Computed values

Compound & Symmetry & System & Theory & Remark & Result & experiment \\
\hline
Ga3Al3N4P2 & P-4m2 & Se substituting for P, 1 in 8 & HSE06 & doubtful & calculated largest energy gap near the Fermi level 1.063 eV & - \\
orthorhombic ordered Hg₀.₂₅Zn₀.₇₅S & Pmn2₁, No. 31 & point defect Bi_{S} (site 2 of 3), 1 in 16 & DD-PBE0 & - & calculated largest energy gap near the Fermi level 0.905 eV; calculated E_gap (HOMO-LUMO) 0.905 eV; total spin moment ms of the cell 1 μB; largest atomic spin magnetic moment 0.292 μB & - \\
monoclinic Li₂MnBr₅ & Cm, No. 8 & point defect Sn_{Mn}, 1 in 4 & RS-DDH & doubtful: the moment doesn't fit the electron count, so bands are partly filled on this k-mesh & calculated largest energy gap near the Fermi level 1.510 eV; calculated E_gap (HOMO-LUMO) 0.000 eV; total spin moment ms of the cell 4 μB; largest atomic spin magnetic moment 4.344 μB & - \\
SrMg5Bi4 & P-3m1 & neutral Mg-on-Sr antisite, 40-atom cell & TASK & - & calculated largest energy gap near the Fermi level 1.353 eV; calculated E_gap (HOMO-LUMO) 1.353 eV & - \\
cubic NaBaIrH₆ & F-43m, No. 216 & point defect Cd_{Ir}, 1 in 4 & r2SCAN & - & calculated largest energy gap near the Fermi level 2.099 eV; calculated E_gap (HOMO-LUMO) 0.000 eV & - \\
rhombohedral KAcSeTe & R3m, No. 160 & - & HSE06 & - & calculated largest energy gap near the Fermi level 2.799 eV; calculated E_gap (HOMO-LUMO) 2.799 eV & - \\
orthorhombic Rb₂SnAs₂ & Ibam, No. 72 & point defect Ga_{Sn}, 25% Ga & HSE06 & doubtful: the cells may be in different spin or electronic states, so their differences needn't come from the stated change & calculated largest energy gap near the Fermi level 1.431 eV; calculated E_gap (HOMO-LUMO) 0.000 eV & - \\
tin(II) selenide & - & point defect Ag_{Sn} in a sheet, 1 in 18 & BLYP & - & calculated largest energy gap near the Fermi level 0.923 eV; calculated E_gap (HOMO-LUMO) 0.000 eV & - \\
Cd2Zn4SeTe5 & P1 & Sb substituting for Zn (site 1 of 4), 1 in 8 & HSE06 & - & calculated largest energy gap near the Fermi level 0.724 eV; calculated E_gap (HOMO-LUMO) 0.000 eV & - \\
Ruddlesden-Popper Ba2SnO4 & I4/mmm & - & LDA & - & calculated largest energy gap near the Fermi level 2.719 eV; calculated E_gap (HOMO-LUMO) 2.719 eV & - \\
tetragonal BeZnSi₂P₄ & I-4, No. 82 & point defect Bi_{Zn}, 1 in 5 & HSE06 & - & calculated largest energy gap near the Fermi level 0.908 eV; calculated E_gap (HOMO-LUMO) 0.000 eV & - \\
monoclinic ordered Sr₀.₇₅Ca₀.₂₅HfO₃ & Pm, No. 6 & point defect H_{O} (site 2 of 8), 1 in 24 & r2SCAN+D3(BJ)-ATM & - & calculated largest energy gap near the Fermi level 4.883 eV; calculated E_gap (HOMO-LUMO) 0.000 eV & - \\
tetragonal ordered ZnSn₀.₅Si₀.₅P₂ & I-4, No. 82 & point defect Pb_{Si}, 1 in 5 & r2SCAN-L & - & calculated largest energy gap near the Fermi level 1.396 eV; calculated E_gap (HOMO-LUMO) 1.396 eV & - \\
orthorhombic ZnCrAlS₄ & Imma, No. 74 & point defect Al_{Zn}⁰, 28-atom cell & HSE06 & doubtful: the moment doesn't fit the electron count, so bands are partly filled on this k-mesh & calculated largest energy gap near the Fermi level 1.920 eV; calculated E_gap (HOMO-LUMO) 0.000 eV; total spin moment ms of the cell 12.75 μB; largest atomic spin magnetic moment 3.148 μB & - \\
rhombohedral arsenic(III) telluride & - & point defect Bi_{As}, 1 in 14 & HSE06+D3(BJ) & - & calculated largest energy gap near the Fermi level 0.391 eV; calculated E_gap (HOMO-LUMO) 0.391 eV & undoped As2Te3 (C2/m): band gap = 1.0 eV (298 K) \\
triclinic Pb₃CdSn₂S₆ & P-1, No. 2 & point defect v_{S}⁰ (next to 4 Pb and 2 Sn), 36-atom cell & r2SCAN & - & calculated largest energy gap near the Fermi level 0.345 eV; calculated E_gap (HOMO-LUMO) 0.345 eV & - \\